Calculated properties

A nitrogen–silicon divacancy in beta-Si3N4 (charge +1, spin 1, on the N site with 3 Si at a mean 1.73 Å, about C1 symmetry, nucleus: N with 2 Si at 1.69 to 1.70 Å, with the most spin) was studied in HSE06, where its ¹⁴N isotropic hyperfine coupling constant equals 20.7 MHz, its nitrogen-14 anisotropic hyperfine parameter (A∥ − a)/2 equals 18.0 MHz, its CQ(¹⁴N) equals 5.14 MHz, its quadrupole asymmetry parameter equals 0.57, its Voronoi spin population of the atom equals 0.805 electrons and its atomic s spin population ρs (PAW sphere) equals 0.025 electrons.